DFT results

| formula | symmetry | case | functional | remark | lattice thermal conductivity at room temperature with defect scattering from the mass difference only [W/m·K] |
|---|---|---|---|---|---|
| 4H-SiC | P63mc | Be on Si's site, 4H polytype, hexagonal (h) Si site, charge -2, no free-carrier scattering, 1e20 defects/cm³, averaged over directions | PBEsol (partly with r2SCAN force constants) + T-matrix and Boltzmann transport | the same calculation in r2SCAN missed its lab check on dopants that give free carriers; the change in the bonds probably reaches beyond the atoms calculated | 359 |